Computed values

compound & space group & system & functional & remark & result \\
\hline
PbSi7C8 & P3m1 & - & r²SCAN & - & hole eff. mass (directional harmonic avg.) 0.640 m_0 \\
AsCl3 & - & sheet & GGA-PBE & - & hole eff. mass (directional harmonic avg.) 3.179 m_0 \\
GaB2N2P & Cm & - & rev-vdW-DF2 & doubtful & hole eff. mass (directional harmonic avg.) 0.506 m_0 \\
B8 barium monoxide & - & - & GGA-PBEsol & doubtful & hole eff. mass (directional harmonic avg.) 1.101 m_0 \\
PbCdSSe & R3m & at 4 GPa & revPBE+D3(BJ) & - & hole eff. mass (directional harmonic avg.) 0.426 m_0 \\
ordered Zn3Mo0.5W0.5N4 & Pm & - & r²SCAN & - & hole eff. mass (directional harmonic avg.) 1.404 m_0 \\
ordered ScIn0.5Al0.5O3 & R3 & - & GGA-PBEsol & doubtful & hole eff. mass (directional harmonic avg.) 1.775 m_0 \\
hexagonal LiO & P63/mmc & +1.5% biaxial strain in the (0001) plane & r²SCAN & doubtful & hole eff. mass (directional harmonic avg.) 2.857 m_0 \\
AgTaO3 & R-3c & +3% uniaxial strain along [1-100] & DFT-LDA & doubtful & hole eff. mass (directional harmonic avg.) 1.685 m_0 \\
ordered Al0.25Ga0.75N & P3m1 & -2.25% uniaxial strain along [11-20] & GGA-PBE & - & hole eff. mass (directional harmonic avg.) 0.525 m_0 \\
InGaO3 & Cm & +2% uniaxial strain along [010] & revPBE & - & hole eff. mass (directional harmonic avg.) 1.971 m_0 \\
ordered PbHf0.5Zr0.5O3 & I4mm & +2% biaxial strain in the (110) plane, other dimensions held & r²SCAN & doubtful & hole eff. mass (directional harmonic avg.) 0.633 m_0 \\
Bi2ScAlO6 & C2/m & - & GGA-PBEsol & doubtful & hole eff. mass (directional harmonic avg.) 1.558 m_0 \\
Ca2WTeO8 & I-4 & -3% biaxial strain in the (100) plane & GGA-PBEsol & doubtful & hole eff. mass (directional harmonic avg.) 3.568 m_0 \\
In2GaAlN4 & P3m1 & +0.8% biaxial strain in the (0001) plane & GGA-PBEsol & - & hole eff. mass (directional harmonic avg.) 0.267 m_0; elastic strain energy 1.478 meV/atom; mean in-plane stress σ∥ (positive = tensile) 2.378 GPa \\
CaCd2As2 & P-3m1 & - & PBEsol+D3 & - & hole eff. mass (directional harmonic avg.) 0.090 m_0 \\